We ran G0W0 and the Bethe-Salpeter equation, for the lowest exciton, which may be dark or indirect on tetragonal PbTiO3 in P4mm (on the r2SCAN structure) (remark: estimated for the indirect exciton, with the direct one at 4.07 eV) and found that its computed optical gap E_opt is 3.09 eV. We ran revTPSS on C1b NiMnSb and found that its computed energy band gap is 0.00 eV. As measured, it has a band gap of 0 eV (C1_b half-Heusler, metallic, no gap). When a substitutional Nb impurity at the Zr site (Nb_Zr) in NZP-type rubidium zirconium phosphate (in the growth that favours it most) is calculated with r²SCAN with HSE06 band edges, the midgap formation energy is -0.49 eV. We ran DFT (r2SCAN) on Ag6Au2Zn in C2/m and found that its electric field gradient Vzz at Au is -4.52 ×10²¹ V/m², its electric field gradient asymmetry η at the gold nucleus is 0.66, its Au quadrupolar coupling magnitude is 59.8 MHz and its frequency of the uppermost Au NQR line is 32.0 MHz. When 19H-carborundum is calculated with DFT (r2SCAN) (remark: signs depend on the cell's orientation), the electronic term of the EO tensor element r51 is 0.53 pm/V, the electronic term of the EO tensor element r13 is 0.55 pm/V, the electronic term of the EO tensor element r33 is -0.87 pm/V and the electronic term of the EO tensor element r22 is -0.12 pm/V. We ran r²SCAN+rVV10 on Zr6MnBr12 in R-3 and found that its V/N is 27.6 Å3/atom. We ran DFT (r2SCAN) on Ga3Pt3Mg in R-3 and found that its electric field gradient Vzz at Pt is 14.3 ×10²¹ V/m² and its electric field gradient asymmetry η at the platinum nucleus is 0.26. When a hexagonal BN (0001)/SiO2 (101) [I-42d] junction is calculated with r²SCAN+rVV10 with HSE06 band edges, the valence band offset ΔEv (positive if lower in SiO2) is 3.51 eV and the conduction band offset ΔEc (positive if lower in SiO2) is 1.18 eV. We ran r²SCAN with HSE06 band edges on a substitutional Mo impurity at the Re site (Mo_Re) in ReNa3Rb2O6 in C2/m (remark: further charges may be stable) and found that its luminescence band maximum for radiative capture of an electron by the defect with charge 0 is 0.67 eV. When p-type carriers in PdLa2BaO5 in P4/mbm is calculated with HSE06+SOC (remark: The holes are so heavy that they may hop rather than move in bands, which the calculation assumes), the Seebeck coefficient at 900 K and a carrier concentration of 1e+18 cm⁻³ is 887 uV/K, the Seebeck coefficient at 900 K and a carrier concentration of 1e+19 cm⁻³ is 689 uV/K, the Seebeck coefficient at 900 K and a carrier concentration of 1e+20 cm⁻³ is 490 uV/K and the Seebeck coefficient at 900 K and a carrier concentration of 1e+21 cm⁻³ is 291 uV/K. We ran DFT (r2SCAN) on Zn4AuTi5 in Pmmm and found that its resistivity–mean free path product along the worst axis is 22.1 ×10⁻¹⁶ Ω m². We ran DFT (r2SCAN) on BaSrV4N8 in P-31m and found that its Ba RMS displacement per axis at 298 K is 0.088 Å, its Sr RMS displacement per axis at 298 K is 0.092 Å, its V RMS displacement per axis at 298 K is 0.065 Å and its N RMS displacement per axis at 298 K is 0.088 Å. When Ir2Ni3La in Cmmm is calculated with DFT (r2SCAN), the electric field gradient Vzz at Ir is -22.8 ×10²¹ V/m² and the electric field gradient asymmetry η at the iridium nucleus is 0.44. When Ni5GaAl4 in P4/mmm is calculated with DFT (r2SCAN), the lowest plasmon frequency is 17.98 eV and the width of the energy range where the principal components of Re ε differ in sign is 0.00 eV. We ran DFT (r2SCAN) on Au-197 Moessbauer spectrometry of Al2Au2Cu5 in C2/m and found that its gold quadrupole splitting Δ is -1.20 mm/s, its electric field gradient Vzz at Au is -11.1 ×10²¹ V/m² and its electric field gradient asymmetry η at the gold nucleus is 0.32. We ran HSE06+SOC on half-Heusler TiPtSn in F-43m and found that its number density of carriers of each sign without doping at 600 K is 2e+15 cm⁻³ and its number density of carriers of each sign without doping at 900 K is 2.2e+17 cm⁻³.